DFT results

According to DFT-HSE06, Ta3Mo5 [Im-3m, cubic] (with the lattice vectors of V3Mo5) has a theoretical band gap Eg of 0.00 eV.
At the PBE0+SOC level, Ga7Sb5As2 [R3m, rhombohedral] shows a theoretical band gap Eg of 0.52 eV.